DFT results

orthorhombic Al$_3$Gd$_2$(011) slab (Fdd2); DFT (r2SCAN); surface energy per unit area: 1.2 J m⁻²
ScGeTe3 (P21/m); r2SCAN+rVV10; crystal density: 5.60 g/cm^3; energy relative to the most stable decomposition products: 72 meV atom⁻¹; cohesive energy of the solid: 3.83 eV atom⁻¹; density of states at the Fermi energy: 0.37 per eV per atom
Pd6Si (Cmcm); DFT (r2SCAN); atomic volume: 15 Å3/atom
monoclinic Al$_4$Fe$_3$Mn$_2$ (C2/m); DFT (r2SCAN); average surface energy of the equilibrium crystal shape: 1.83 J m⁻²; percentage area of the main crystallographic form in the equilibrium habit: 30 %; equilibrium crystal shape (ECS) flatness: 1.02; elongation of the Wulff shape: 1.1; Wulff shape sphericity Ψ: 0.93; energy of formation of a 5 nm nanocrystal: -0.008 eV atom⁻¹
rhombohedral Ti$_4$C$_3$N (R$\bar{3}$m); r2SCAN+rVV10; atomic volume: 10 Å3/atom
hexagonal InGaO3 (P63/mmc), wavelength: 280; HSE06 with independent particles; HSE06 high-frequency dielectric constant in the independent-particle approximation: 3.60; Abbe number from the HSE06 band structure: 33.2
X2-Sc$_2$SiO$_5$ (C2/c), S interstitial; r2SCAN, against HSE06's band edges; E$_C$ − E$_D$: 3.60 eV; acceptor level above the VBM: 4.05 eV; min(E$_T$ − E$_V$, E$_C$ − E$_T$) for the deepest defect level: 2.82 eV
AuGaTe (P21/c); DFT (r2SCAN); net magnetic moment μ: 0.0 μB/atom
hexagonal Al$_2$SrAs$_2$ (P6$_3$/mmc); hybrid DFT (HSE06); theoretical lowest direct bandgap: 1.35 eV; theoretical SOC-corrected band gap: 0.66 eV
Ca3Zn2P4 (C2/m); HSE06 with spin-orbit coupling where it matters, at 300 K; hole density-of-states effective mass (HSE06): 0.45 mₑ
Zr2Fe3Ir (P63/mmc), (11-20) surface, slab: large; RPBE; DFT-RPBE adsorption energy E$_{ads}$ of O: -2.497 eV
orthorhombic InBiBa$_2$Se$_5$ (Cmc2$_1$); r2SCAN+rVV10; ΔH$_f$: -1.5 eV atom⁻¹
cubic ScY$_3$O$_6$ (Ia$\bar{3}$); r2SCAN+rVV10; net magnetic moment μ: 0.0 μB/atom
Ir4Al13 (C2/m), (111) surface; DFT (r2SCAN); surface energy per unit area: 1.4 J m⁻²
SrSi6N8 (Imm2), (110) surface; G0W0 from r2SCAN, with the vacuum from r2SCAN; one-shot GW electron affinity at the most stable facet: 0.52 eV; IP (G0W0, most stable surface): 5.76 eV
monoclinic Pd$_3$Te$_4$ (C2/m); r2SCAN+rVV10; modulus of rigidity: 26 GPa; Young's modulus: 70 GPa
tetragonal Ni$_2$LaP$_2$ (I4/mmm); DFT (r2SCAN); crystal density: 6.60 g/cm^3; energy relative to the most stable decomposition products: 14 meV atom⁻¹; cohesive energy of the solid: 5.06 eV atom⁻¹; density of states at the Fermi energy: 0.61 per eV per atom
monoclinic CuGeSiP$_3$(100) slab (Cm); r2SCAN+rVV10; surface energy per unit area: 1.1 J m⁻²
tetragonal CuPd$_2$ (I4/mmm); DFT (r2SCAN); modulus of rigidity: 55 GPa; Young's modulus: 150 GPa
orthorhombic InMg$_2$SbN$_4$ (Pmn2$_1$); a calculation of effective masses (r2SCAN on HSE06's structure, without spin-orbit coupling); vertical energy spacing from the valence band edge to the next band below: 0.06 eV
cubic RuGe$_{53}$ (F$\bar{4}$3m); r2SCANh; theoretical band gap E$_g$: 0.5 eV
monoclinic Be$_8$Si$_8$Sb$_{15}$Te (C2); HSEsol; ΔH$_f$: 0.0 eV atom⁻¹
cubic AlMoFe$_2$(331) slab (Fm$\bar{3}$m); DFT (r2SCAN); surface energy per unit area: 2.5 J m⁻²
monoclinic HgAg$_2$SiSe$_3$S (Cm); DFT (r2SCAN); crystal density: 5.96 g/cm^3; energy relative to the most stable decomposition products: 33 meV atom⁻¹; cohesive energy of the solid: 3.02 eV atom⁻¹
orthorhombic InCa$_2$N(001) slab (Cmcm); RPBE; RPBE E$_{ads}$(N$_2$, molecular): -0.12 eV
Mg15MoSi16O48 (Cm); DFT (r2SCAN); K$_0$: 219 GPa
rhombohedral Hg$_2$Ti$_5$C$_3$(01$\bar{1}$2) slab (R$\bar{3}$m); DFT (r2SCAN); surface energy per unit area: 1.9 J m⁻²
KGd2CuSe4 (Cmcm); r2SCAN+rVV10; crystal density: 5.92 g/cm^3; energy relative to the most stable decomposition products: -18 meV atom⁻¹; cohesive energy of the solid: 4.79 eV atom⁻¹
hexagonal AlNiCe(20$\bar{2}$1) slab (P$\bar{6}$2m), spin polarization neglected; DFT (r2SCAN); surface energy per unit area: 1.5 J m⁻²
Cu15AuAl16Se24S8 (P1); B3LYP; ΔH$_f$: -0.9 eV atom⁻¹
hexagonal perovskite barium nickelate; r2SCAN+U; modulus of rigidity: 30 GPa; Young's modulus: 81 GPa
hexagonal BiIn$_2$(10$\bar{1}$1) slab (P6$_3$/mmc); r2SCAN+rVV10 (remark: perhaps lowered by a distortion); surface energy per unit area: 0.5 J m⁻²